Simulation summary

DFT (r2SCAN) predicts that Mn9Ti2Zr [C2/m, #12] has a Zr 4d contribution to N(EF) in states per eV per Zr atom of 0.59, a Ti 3d contribution to N(EF) in states per eV per Ti atom of 0.76 and a Mn 3d contribution to N(EF) in states per eV per Mn atom of 0.45.
DFT (r2SCAN) predicts that CoGa3Hf2 [Cm, #8] has a Hf 5d contribution to N(EF) in states per eV per Hf atom of 0.59, a Co 3d contribution to N(EF) in states per eV per Co atom of 0.77, a Ga 4s contribution to N(EF) in states per eV per Ga atom of 0.016 and a Ga 4p contribution to N(EF) in states per eV per Ga atom of 0.15.
DFT (r2SCAN) gives Y5ScIr6 [Cmmm] an Y 4d contribution to N(EF) in states per eV per Y atom of 0.13, a Sc 3d contribution to N(EF) in states per eV per Sc atom of 0.14 and an Ir 5d contribution to N(EF) in states per eV per Ir atom of 0.35.
DFT (r2SCAN) gives Al3CoCuHf3Ir [P-6, #174] a Hf 5d contribution to N(EF) in states per eV per Hf atom of 0.23, a Co 3d contribution to N(EF) in states per eV per Co atom of 0.23, an Ir 5d contribution to N(EF) in states per eV per Ir atom of 0.42, a Cu 3d contribution to N(EF) in states per eV per Cu atom of 0.040 and an Al 3p contribution to N(EF) in states per eV per Al atom of 0.10.
DFT (r2SCAN) gives BaIn4Pd6 [P-6m2, #187] a Ba 5d contribution to N(EF) in states per eV per Ba atom of 0.54, a Pd 4d contribution to N(EF) in states per eV per Pd atom of 0.23, an In 5s contribution to N(EF) in states per eV per In atom of 0.072 and an In 5p contribution to N(EF) in states per eV per In atom of 0.46.
DFT (r2SCAN) predicts that BiCaGa2 [P4/mmm, #123] has a Ca 3d contribution to N(EF) in states per eV per Ca atom of 0.28, a Ga 4s contribution to N(EF) in states per eV per Ga atom of 0.13, a Ga 4p contribution to N(EF) in states per eV per Ga atom of 0.37, a Bi 6s contribution to N(EF) in states per eV per Bi atom of 0.036 and a Bi 6p contribution to N(EF) in states per eV per Bi atom of 0.33.
DFT (r2SCAN) predicts that YTi2 [Cmcm] has an Y 4d contribution to N(EF) in states per eV per Y atom of 0.54 and a Ti 3d contribution to N(EF) in states per eV per Ti atom of 0.66.
DFT (r2SCAN) gives LaGaSnGe [Pmmm] a La 5d contribution to N(EF) in states per eV per La atom of 0.33, a La 4f contribution to N(EF) in states per eV per La atom of 0.15, a Ga 4s contribution to N(EF) in states per eV per Ga atom of 0.071, a Ga 4p contribution to N(EF) in states per eV per Ga atom of 0.21, a Sn 5s contribution to N(EF) in states per eV per Sn atom of 0.066 and a Sn 5p contribution to N(EF) in states per eV per Sn atom of 0.33.